Simulation summary

r2SCAN predicts that eta-AuSn4 (space group No. 68) (at the lattice parameters of PtSn4) (remark: doubtful) has a mean density of states in a window of roughly ±0.2 eV centred on EF of 0.403 states/eV per atom.
TPSS gives ordered Hf0.5Ti0.5O2 (space group No. 115) (at p = 12 GPa) (remark: doubtful) an electron effective mass m* of 1.05 m0.
PBEsol predicts that C5MoSi4 (space group No. 156) (+1.5% [0001] uniaxial strain) has a lattice parameter a of 3.080 Å, a cell length c of 13.29 Å, a mass per unit volume of 4.081 g/cc, an average nearest-neighbor distance ⟨dNN⟩ of 1.902 Å, a minimum first-shell distance around Mo of 2.015 Å and a longest Mo–neighbour distance in the first coordination sphere of 2.123 Å.
PBE predicts that ordered Rb4Sn0.5Ge0.5S4 (space group No. 216) has a theoretical electronic band gap of 2.09 eV.
PBEsol predicts that zinc telluride (space group No. 181) (remark: doubtful) has a VRH Poisson's ratio of 0.277. Experiment gives ZnTe (F-43m) a Poisson's ratio of 0.3.
PET-MAD-S 1.6 (machine-learned potential) gives TaNb3Sb4 (space group Pmm2) a V/N of 21.4 Å^3/atom.
PBEsol gives F6GaLiPd (space group No. 163) an E_form of -2.12 eV/atom.
MACE-MPA-0 (machine-learned potential) gives ordered HgS0.25Se0.5Te0.25 (space group No. 156) a V/N of 31.5 Å^3/atom.